DFT results

cristobalite-type boron arsenate in I4̄, #82, p-type conduction; r2SCAN + spin-orbit coupling; thermopower S with 1e+18 carriers/cm³ at 900 K: 899 uV/K; thermopower S with 1e+19 carriers/cm³ at 900 K: 701 uV/K; thermopower S with 1e+20 carriers/cm³ at 900 K: 502 uV/K; thermopower S with 1e+21 carriers/cm³ at 900 K: 305 uV/K